First-principles data

H-adsorbed wurtzite ZnO(10-10) (11.9 atoms/nm², initially bare), cell area 1.34 nm² | r2SCAN+rVV10 (remark: a rebuilt layer, which a real surface needn't reach) | mean QTAIM (Bader) atomic charge of surface Zn in the modified surface, 1 added H attached 1.18 e